{"formula": "CdSnGeZnO₄", "sg": "#6", "xc": "PBEsol", "transverse acoustic velocity vT in polycrystalline form [km/s]": 2.247, "elastic Debye temperature θD [K]": 308.5}
{"formula": "Y₂NBr₃", "sg": "#12", "xc": "r²SCAN", "mean Br–neighbor distance (3 nearest neighbors) [Å]": 2.943}
{"formula": "Nb3VC2N2", "sg": "R-3m", "xc": "HSE06", "remark": "doubtful: it includes the strain energy of another functional's geometry", "E_f [eV/atom]": -0.82}
{"formula": "Zr₈ZnCdGa₂", "sg": "#89", "xc": "HSEsol", "electronic DOS in a window of about ±0.4 eV centered on the Fermi energy [states/eV per atom]": 0.707, "highest Γ-point phonon frequency of the simulation cell [cm-1]": 288.7}